DFT results

At the r2SCAN level, Al_Ga at the Ga core of the 90° Shockley partial dislocation in cubic GaAs (gallium arsenide) (space group F-43m, #216) (Burgers vector 1/6⟨112⟩, line along ⟨110⟩, glide plane (111), core structure: glide set, with the double-period reconstruction, one defect per 16.0 Å of line) shows a shortest interatomic distance to Al at the core in charge state 0 of 2.47 Å, a Löwdin charge on Al at the dislocation core in charge state 0 of 0.38 e, a core-centre distance of the minimum-energy site, charge 0 of 2.8 Å and an excess Voronoi cell volume in the defect-free core at its preferred segregation site (charge state 0) of 6.9 %.